{"compound": "subsurface H interstitial in Ti5Si3(0001) (Si/Ti termination)", "system": "H: 2.1 at./nm², strongest-binding site ≤ 2.15 Å deep", "method": "rev-vdW-DF2", "height of H above the clean surface's top atoms [Å]": -1.34, "distance from H to the nearest Ti [Å]": 2.17, "Bader charge of H [e]": -0.69}